Computed values

[r2SCAN] tetragonal CuMgPdF6 (space group P42nm): mass density = 4.74 g/cm3
[r²SCAN+rVV10] monoclinic C8H6O5Zn (space group C2/c): mass density = 2.07 g/cm3
[r2SCAN] tetragonal NiPd3Zn4 (space group I4/mmm) (remark: elastically unstable): mass density = 9.92 g/cm3
[r2SCAN] SrCuV2O7 (space group Pnma): mass density = 4.16 g/cm3
[r2SCAN] orthorhombic NiPt2 (space group Immm): mass density = 17.8 g/cm3
[r2SCAN] orthorhombic LaNi2Au3 (space group Imm2): mass density = 13.4 g/cm3
[r²SCAN+U] monoclinic SrGeMoO5 (space group C2/c) (remark: elastically unstable): mass density = 5.19 g/cm3
[r2SCAN] Ba2Gd2O5 (space group P4mm): mass density = 6.52 g/cm3
[r²SCAN+U] monoclinic CuCrF5 (space group C2/c): mass density = 4.13 g/cm3
[r2SCAN] trigonal Ba2TiVS6 (space group P-3m1): mass density = 4.15 g/cm3
[r2SCAN] tetragonal YMg2Ag2 (space group I4/mmm) (remark: elastically unstable): mass density = 5.30 g/cm3
[r2SCAN] monoclinic Ag7Se2S2 (space group Cm): mass density = 6.97 g/cm3
[r²SCAN+rVV10] tetragonal Mg2AuGaSe4 (space group I-42m): mass density = 5.24 g/cm3
[r²SCAN+U] monoclinic ZnMoF6 (space group C2/m): mass density = 4.02 g/cm3
[r2SCAN] orthorhombic SrZnMnSe3 (space group Cmcm) (remark: elastically unstable): mass density = 5.19 g/cm3
[r2SCAN] Ti2NbNi (space group P4/mmm) (remark: elastically unstable): mass density = 6.70 g/cm3